{"compound": "LaY3Sc4O12", "space_group": "Pm", "method": "GGA-PBEsol", "alloy formation enthalpy from the Pnma parent compounds LaScO3 and YScO3 [meV per atom]": 7.602}